1. niggliite (PtSn), Y_Pt, 1 in every 16 substituted: r2SCAN+SOC mean density of states in a window of roughly ±0.4 eV centred on E_F 0.411 states/eV per atom
2. Y5Ir2Ga (Fmmm), La substituting for Y (3-fold site), 1 in 20: SOGGA mean density of states in a window of roughly ±0.4 eV centred on E_F 0.953 states/eV per atom